DFT results

With r2SCAN, we obtain for an O atom (bonded to 2 Ga and 1 Zn at 1.85 to 2.04 Å) in amorphous Ga-Zn-O with Ga:Zn = 5:1 (quenched, defect-free, sample ID 1) (remark: such values missed their lab check; a learned potential made the glass) a ¹⁷O NMR quadrupolar coupling parameter C_Q of 5.09 MHz and an EFG tensor asymmetry of 0.75.
Calculations on an O atom (bonded to 2 In, 1 Ga and 1 Zn at 1.90 to 2.41 Å) in amorphous In-Ga-Zn oxide (In:Ga:Zn = 2:1:1) (defect-free, quenched sample 2) with r2SCAN (remark: such values missed their lab check; a learned potential made the glass) yield a ¹⁷O NMR quadrupolar coupling parameter C_Q of 3.08 MHz and an EFG tensor asymmetry of 0.71.
Calculations on an O atom (bonded to 3 Ga; to 1 In and 3 Ga without the defect; 3.38 Å from the defect) at an O vacancy (charge +2; the missing O was bonded to 1 In and 2 Ga; nearest metals Ga at 2.1 Å, In at 2.2 Å, Ga at 2.4 Å, Zn at 3.0 Å and Ga at 3.0 Å) in InGaZnO$_{4}$ quenched into the amorphous state at 270 K ps⁻¹ with LAK on r²SCAN geometries (remark: such values missed their lab check; a learned potential made the glass; includes a lasting rearrangement of the glass) yield a ¹⁷O NMR quadrupolar coupling parameter C_Q of 3.95 MHz.
With HSE06 on r²SCAN geometries, we obtain for an O atom (bonded to 2 In and 1 Ga; 3.80 Å from the defect) at an O vacancy (charge +2; the missing O was bonded to 1 In, 1 Ga and 2 Zn; nearest metals Zn at 2.1 Å, Zn at 2.2 Å, In at 2.4 Å, Ga at 2.5 Å and In at 3.0 Å) in non-crystalline In–Ga–Zn oxide with [In]:[Ga]:[Zn] = 2:1:3 (remark: such values missed their lab check; a learned potential made the glass) a ¹⁷O NMR quadrupolar coupling parameter C_Q of 5.31 MHz.
With LAK on r²SCAN geometries, we obtain for an O atom (bonded to 2 In, 1 Ga and 1 Zn; 2.94 Å from the defect) at an O vacancy (charge 0; the missing O was bonded to 1 Ga and 3 Zn; nearest metals Zn at 1.5 Å, Zn at 1.6 Å, Zn at 1.6 Å, Ga at 2.7 Å and In at 3.5 Å) in non-crystalline In–Ga–Zn oxide with [In]:[Ga]:[Zn] = 1:2:1 (remark: such values missed their lab check; a learned potential made the glass) a ¹⁷O NMR quadrupolar coupling parameter C_Q of -2.63 MHz.
Calculations on an O atom (bonded to 3 In at 2.04 to 2.23 Å) in non-crystalline In–Ga–Zn oxide with [In]:[Ga]:[Zn] = 10:1:1 (quenched, defect-free, sample ID 3) with LAK on r²SCAN geometries (remark: such values missed their lab check; a learned potential made the glass) yield a ¹⁷O NMR quadrupolar coupling parameter C_Q of -3.05 MHz.
Calculations on an O atom (bonded to 1 In, 1 Ga and 1 Zn at 1.95 to 2.11 Å) in non-crystalline In–Ga–Zn oxide with [In]:[Ga]:[Zn] = 4:2:3 (quenched, defect-free, sample ID 1) with r2SCAN (remark: such values missed their lab check; a learned potential made the glass) yield a ¹⁷O NMR quadrupolar coupling parameter C_Q of 4.29 MHz and an EFG tensor asymmetry of 0.36.
With HSE06 on r²SCAN geometries, we obtain for an O atom (bonded to 4 In at 2.15 to 2.37 Å) in amorphous In$_{2}$O$_{3}$ (quenched, defect-free, sample ID 4) (remark: such values missed their lab check; a learned potential made the glass) a ¹⁷O NMR quadrupolar coupling parameter C_Q of -1.77 MHz.